When Si: silicon with 2 N and 1 H added, in charge state +1, structure fbf200 is calculated with PBEsol, the net change in energy since the start is -1.62 eV.